## amorphous InGaZnO4, In atom (bonded to 5 O; 3.89 Å from the defect) at an O vacancy holding one H (charge +1; as H on metal; the missing O was bonded to 1 In, 1 Ga and 1 Zn; nearest metals Zn at 1.9 Å, Ga at 2.0 Å, In at 2.2 Å, Ga at 2.6 Å and Ga at 2.9 Å)
r2SCAN results
remark: such values missed their lab check, which had only other elements; a learned potential made the glass
¹¹⁵In quadrupolar coupling constant C_Q: 306 MHz
electric-field-gradient (EFG) asymmetry η: 0.35

## a-Si<sub>2</sub>N<sub>2</sub>O surface with 1.7 NH<sub>2</sub> nm⁻², 3.4 OH nm⁻² and 3.4 NH nm⁻², reaction O-H* + SnCl4 → O-SnCl3* + HCl, 1.18 nm² supercell, gas pressure 10 Pa
transition-state theory on HSE06-D3(BJ)//r2SCAN+rVV10 results
remark: r2SCAN+rVV10 missed its lab check on sticking probabilities; its edge-sharing tetrahedra may be unusually reactive; one patch of a glass that a learned potential made; the slab has a lower form; with estimated vibrations
log10(net TOF / s⁻¹) at 150 °C, without competing reactions: 2.4
log10(net TOF / s⁻¹) at 250 °C, without competing reactions: 2.1
log10(net TOF / s⁻¹) at 350 °C, without competing reactions: 1.4
log10(net TOF / s⁻¹) at 450 °C, without competing reactions: 1.0

## anatase TiO2 (space group I41/amd), Al on Ti's site next to a vacancy of O, charge +2, spin 1/2, about C1 symmetry, nucleus: Ti with 6 O at 1.86 to 2.05 Å, 2.05 Å from the atom with the most spin
r2SCAN on HSE06 geometries results
remark: the defect's images may have set the spin's place
nuclear quadrupole coupling constant C<sub>Q</sub> of ⁴⁷Ti: 17.4 MHz
spin density integrated over the atom's Voronoi cell: -0.028 electrons

## fluorinated (-111) facet of m-HfO<sub>2</sub> carrying 18.3 F per square nanometre, ligand transfer F* + SiCl3(CH3) → Cl* + SiFCl2(CH3), which hands Cl to a top Hf atom (originally bonded to 5 F and 3 O), 1.31 nm^2 surface supercell
r2SCAN+rVV10 results
remark: not checked against measurements; the product has a lower form; the starting site has a lower form; the surface is metastable, as it has a lower form
energy of the separated products relative to the separated reactants: 0.78 eV
energy change on desorption of the gaseous product: 1.05 eV

## amorphous HfO2 on amorphous In2O3, mean line of the regular O atoms inside the amorphous HfO2 in a stack
r2SCAN ΔSCF on HSE06 geometries results
remark: one small model of the interface; includes this model's interface dipole
O 1s core-level binding energy referenced to the a-In<sub>2</sub>O<sub>3</sub> VBM (calibrated against one experimental line): 528.35 eV

## gas-phase dissociative electron attachment e⁻ + Sn(O)Me2 → Sn(O)Me + CH3⁻
B2GP-PLYP-D3(BJ)//ωB97X-D3(BJ) results
remark: not checked against measurements
thermodynamic energy threshold E<sub>thr</sub> at 0 K: 2.54 eV

## non-crystalline SiO<sub>2</sub> with an areal fluorine density of 4.1 atoms nm⁻², reaction Mo(CO)6 → Mo(CO)5* + CO, simulation cell cross-section 1.45 nm²
HSE06-D3(BJ)//r2SCAN+rVV10 results
remark: not checked against measurements; one patch of a glass that a learned potential made; the slab has a lower form
ΔE, separated reactants → adsorbed products: 0.77 eV
reaction energy to the fully separated products, referenced to the separated reactants: 0.91 eV
gaseous product desorption energy: 0.14 eV

## single Cl-for-O substitution in amorphous-phase In<sub>2</sub>O<sub>3</sub>, at an O site with original In–O bond lengths of 2.10, 2.18, 2.21 and 2.22 Å
HSE06 (relaxed in HSE06) results
remark: a learned potential made the glass; not checked against measurements; one site in one model
O-vacancy filling reaction energy vs. ½Cl<sub>2</sub> (q<sub>empty</sub> = +2, q<sub>filled</sub> = +1, E<sub>F</sub> at CBM, favorable below zero): -0.64 eV

## clean a-Al<sub>2</sub>O<sub>3</sub> surface, reaction Hf(NMe2)4 → Hf(NMe2)3* + NMe2* (Hf(NMe2)4 = tetrakis(dimethylamido)hafnium) at a full inhibitor layer of (dimethylamino)trimethylsilane (bound by SiMe3(NMe2) → SiC4H12N* + CH3*; 0.9 per nm²), simulation cell cross-section 1.11 nm²
ωB97M-V//r2SCAN+rVV10 results
remark: not checked against measurements; one patch of a glass that a learned potential made
ΔE, separated reactants → adsorbed products: -1.00 eV

## one Mo atom on free-standing pristine monolayer 1H-MoS2, at 2% biaxial tension
RPBE on r2SCAN+rVV10 geometries results
remark: the same calculation in r2SCAN+rVV10 missed its lab check
binding energy at the most stable site, relative to the free atom (positive = bound): 1.98 eV
energy at the top of the pass-through barrier, relative to the atom far from the sheet: 0.29 eV

## amorphous In-Ga-Zn-O (In:Ga:Zn = 2:2:1), O atom (bonded to 2 Ga and 1 Zn; 3.33 Å from the defect) at interstitial H (charge +1; as a hydroxyl; nearest metals Ga at 2.3 Å, Zn at 2.5 Å, Zn at 2.9 Å, In at 3.0 Å and In at 3.1 Å)
r2SCAN results
remark: such values missed their lab check; a learned potential made the glass
nuclear quadrupole coupling constant C_Q of ¹⁷O: 5.51 MHz
electric-field-gradient (EFG) asymmetry η: 0.73

## interstitial Cu in amorphous SiO<sub>2</sub>, averaged over the lowest-energy site in each cell
HSE06 on r2SCAN geometries results
remark: not checked against measurements; a learned potential made the glass
charge-state transition level (+1/+2) referenced to the VBM: 1.06 eV
charge-state transition level (−1/+1) referenced to the VBM: 5.30 eV